r2SCAN+rVV10 gives Nb2WSeS5 in Cm a reflectance (450 nm) of 38 %, a reflectance (550 nm) of 30 %, a reflectance (633 nm) of 27 % and a reflectance (650 nm) of 26 %.
DFT-r2SCAN predicts that Na4Ag in I41/a has a reflectance (450 nm) of 76 %, a reflectance (550 nm) of 85 %, a reflectance (633 nm) of 88 % and a reflectance (650 nm) of 88 %.
DFT-r2SCAN gives Y4SiN3 in P63/mmc a reflectance (450 nm) of 30 %, a reflectance (550 nm) of 35 %, a reflectance (633 nm) of 44 % and a reflectance (650 nm) of 46 %.
DFT-r2SCAN predicts that V2Cr2Al in R-3m has a reflectance (450 nm) of 55 %, a reflectance (550 nm) of 57 %, a reflectance (633 nm) of 54 % and a reflectance (650 nm) of 53 %.